| Compound | System | Method | Remark | Result |
|---|---|---|---|---|
| sublimation 1/2 Hf2(C6H15NSi)2(NMe2)4(s) → HfC10H27N3Si(g) (C6H15NSi has SMILES CC(C)(C)[Si](C)(C)[N-2]) | P21/c phase, molecular solid, 2 formula units in each primitive cell | r2SCAN+rVV10//rev-vdW-DF2 | the same calculation in rev-vdW-DF2 missed its lab check on differences between like compounds | magnitude of the static lattice energy (vibrations neglected) 366.1 kJ mol⁻¹; ΔH_subl at 298 K (est., static energy less 2RT) 361.2 kJ mol⁻¹ |
| the sublimation Ga2(C4H11N2)2(Me)4(s) → Ga2(C4H11N2)2(Me)4(g) (C4H11N2 has SMILES CC(C)(C)N[NH-]) | molecular crystal, space group Pca21, 4 formula units per primitive cell, an ordered model of a disordered crystal | rev-vdW-DF2 | this method missed its lab check on differences between like compounds; this functional's sublimation energies depend on the pseudopotentials | magnitude of the static lattice energy (vibrations neglected) 120.3 kJ mol⁻¹; ΔH_subl at 298 K (est., static energy less 2RT) 115.4 kJ mol⁻¹; intermolecular cohesive energy (molecules fixed in their crystal conformation) 123.5 kJ mol⁻¹; energy of the gas-phase optimised molecule relative to the isolated molecule in its crystal conformation -3.2 kJ mol⁻¹ |